First-principles data

Cs2AgAsSe4 (space group Fddd), share: 18 by r2SCAN0 with 18% exact exchange => electronic band gap from r²SCAN0 with an exact-exchange fraction of 18% 2.16 eV